We ran MACE-MPA-0 (machine-learned potential) on calcium-site tantalum in calcium magnesium silicide in Pnma (1 in every 8 substituted) and found that its substitution energy E_sub is 2.47 eV. We ran r²SCAN on antimony-site lead in cuprostibite (dicopper antimonide) (1 in every 8 substituted) and found that its substitution energy E_sub is 0.39 eV. We ran PET-OMAD-S (machine-learned potential) on P substituting for As in a sheet of WAsBr (under +2% of biaxial strain in its plane, 1 in 12) and found that its substitution energy E_sub is -0.29 eV. When copper-site magnesium in chalcopyrite copper gallium diselenide (-1.6% biaxial strain in the (001) plane, 1/8 doping) is calculated with PBEsol, the substitution energy E_sub is -0.52 eV. When oxygen-site chlorine (next to 5 Mg and 1 Zn) in Mg4ZnO5 in C2/m (1 in every 15 substituted) is calculated with PBEsol (remark: doubtful), the substitution energy E_sub is 6.06 eV. When selenium-site phosphorus in 2H-tungsten diselenide in P63/mmc (1 in every 16 substituted) is calculated with MACE-MPA-0+D3(BJ) (machine-learned potential), the substitution energy E_sub is 0.93 eV. When sulfur-site arsenic (next to 1 Ti and 2 Zr) in ZrTiS2Se2 in Pm (1 in every 8 substituted) is calculated with MACE-MPA-0 (machine-learned potential) (remark: doubtful: it includes the strain energy of another functional's geometry), the substitution energy E_sub is 2.02 eV. We ran PET-OMat-S+D3(BJ) (machine-learned potential) on Pt substituting for Ru in marcasite-type RuSb2 in Pnnm (1 in 8) and found that its substitution energy E_sub is -0.36 eV. When silicon-site boron (site 2 of 2) in Sn2Si3Ge5 in I-4m2 (1 in every 9 substituted) is calculated with PBEsol, the substitution energy E_sub is 0.97 eV. When W substituting for Hf in HfZr3C3N in R3m (1 in 4) is calculated with r²SCAN (remark: doubtful: it includes the strain energy of another functional's geometry), the substitution energy E_sub is 3.51 eV. When selenium-site phosphorus in Mo2S2SeTe in P3m1 (1 in every 4 substituted) is calculated with PET-OMat-S+D3(BJ) (machine-learned potential), the substitution energy E_sub is 1.01 eV. We ran MACE-MPA-0+D3(BJ) (machine-learned potential) on iodine-site tellurium in Cs3RbBr2I2 in R-3m (1 in every 8 substituted) and found that its substitution energy E_sub is 2.50 eV.